Computed values

PtMoSe₃Te in No. 156
functional: SCAN
electronic density of states at the Fermi level N(E_F): 0.417 states/eV per atom

α-LiGaO₂, -1.2% [112̄0] uniaxial strain
functional: PBE0@PBE
theoretical smallest direct gap: 6.735 eV
experiment: unstrained LiGaO2 (orthorhombic, Pna21): band gap 5.6 eV

spinel MnIn₂O₄, -1.5% equibiaxial strain in (001)
functional: PET-OMat-S (machine-learned potential)
remark: without LO-TO splitting
highest phonon wavenumber at q = 0 (without LO–TO splitting): 560 1/cm

rhombohedral KNbO3 in R3m, +1% uniaxial strain along [11-20]
functional: DFT-PBE
unit-cell parameter c: 7.059 angstrom
density ρ: 4.445 g/cm^3
⟨d_NN⟩: 2.067 angstrom
minimum distance from Nb to its nearest neighbors: 1.875 angstrom
strain averaged over the two transverse directions: -0.326 %
experiment: unstrained KNbO3 (rhombic, Amm2): density 4.64 g/cm³

HgBe₃S₂Se₂ in No. 25, +2% equibiaxial strain in (010)
functional: DFT (LDA)
theoretical E_gap: 1.46 eV

orthorhombic LaTaO₄, +1.5% equibiaxial strain in (001)
functional: DFT-PBE
remark: doubtful
direction-averaged hole mass m_h (harmonic mean): 2.946 m_e

Cu₂NCl in No. 156
functional: DFT-PBEsol
V/N: 14.1 Å3/atom

CrAu₄ in No. 87, FM
functional: WC
magnetic moment per atom: 0.75 μB/atom